Calculated properties

orthorhombic Ag3PTe4 (space group Pmn21), (100)-oriented surface, thickness t = 13.0 Å; HSE03; calculated smallest valence-to-conduction band gap at the same k-point: 1.231 eV
Cd2Hg2STe3 (space group R3m), (11-20) surface, 11.2 Å film; HSEsol; calculated smallest valence-to-conduction band gap at the same k-point: 1.266 eV